Simulation summary

According to r²SCAN+D3(BJ), a germanium-for-phosphorus substitution (site 1 of 4) in orthorhombic silicon diphosphide [No. 62] (1 of 32 replaced) has a lattice parameter a of 10.15 Å, a length of lattice vector b of 3.451 Å, a lattice parameter c of 13.93 Å, a mean distance between the dopant and its 3 nearest neighbours of 2.323 Å and a per-atom volume change ΔV/V0 of 0.232 %.

According to r²SCAN, AgBiOSe [P4/nmm] has a formation enthalpy of -0.71 eV/atom.

According to r²SCAN, a palladium-for-silver substitution (site 2 of 2) in Ag2CuPTe4 [No. 82] (1 of 8 replaced) has a lattice parameter a of 6.305 Å, a lattice parameter c of 11.43 Å, a mean distance between the dopant and its 4 nearest neighbours of 2.671 Å and a per-atom volume change ΔV/V0 of -1.141 %.

According to PBEsol, the (100) surface of BaZrIr [No. 129] (film thickness 11.7 Å) has a WF of 2.85 eV.

According to PBEsol, ordered Mg0.75Zn0.25MoO4 [No. 5] has an atomic volume of 10.8 Å³ per atom.

At the r²SCAN+SOC level, a niobium-for-germanium substitution in copper germanium telluride (Cu2GeTe3) [No. 8] (1 of 5 replaced) shows a density of states N(E) averaged over approximately EF ± 0.4 eV of 0.267 states/eV per atom.

According to PBEsol, a neutral phosphorus vacancy in Al5N4P [No. 119] (50-atom supercell) has a density of states N(E) averaged over approximately EF ± 0.4 eV of 0.123 states/eV per atom.

At the HISS level, a neutral platinum antisite on the nickel site (site 2 of 2) in CoPtNi6 [No. 187] (24-atom supercell) (remark: doubtful: the cells may be in different spin or electronic states, so their differences needn't come from the stated change) shows a density of states N(E) averaged over approximately EF ± 0.4 eV of 0.225 states/eV per atom, a near-EF spin polarization of -9.98 %, a net μ_spin per cell of 22.33 Bohr magnetons and a largest local magnetic moment (spin contribution) of 1.945 Bohr magnetons.